| Compound | Symmetry | Method | ΔHf [eV per atom] | expt. |
|---|---|---|---|---|
| MnSbS2Br | C2/m | r2SCAN+rVV10 | -0.78 | - |
| GdB3O6 | C2/c | DFT (r2SCAN) | -2.94 | - |
| CdCl2 | R-3m | r2SCAN+rVV10 | -1.43 | formation enthalpy = -391.5 kJ/mol, or -1.353 eV/atom (C19, 298.15 K) |
| La2Zn2SbAsO2 | P4mm | DFT (r2SCAN) | -2.01 | - |
| SrGa2S4 | Cccm | DFT (r2SCAN) | -1.36 | - |
| BN | Fmm2 | r2SCAN+rVV10 | -1.41 | BN (phase not stated): formation enthalpy = -60.1 kcal/mol (298 K, mean of calorimetric and equilibrium measurements) |
| HgZnS2 | Pmn21 | DFT (r2SCAN) | -0.58 | - |
| Hg2Ge2AsP3 | C2 | DFT (r2SCAN) | 0.00 | - |
| Sc2C | P-3m1 | DFT (r2SCAN) | -0.55 | - |
| Rb3Sc2Cl9 | R-3c | r2SCAN+rVV10 | -2.50 | - |
| Ba3Dy4O9 | R32 | DFT (r2SCAN) | -3.48 | - |
| Na2TiO3 | C2/c | DFT (r2SCAN) | -2.66 | Na2TiO3 (phase not stated): formation enthalpy = -1591.2 kJ/mol (298 K) |
| Ag2BeSnS4 | I-4 | DFT (r2SCAN) | -0.55 | - |
| Ba4Nb2WO12 | R3m | DFT (r2SCAN) | -3.10 | - |
| BaP3 | P21/c | r2SCAN+rVV10 | -0.84 | - |
| SrFeRuO6 | P312 | r2SCAN+U | -1.68 | - |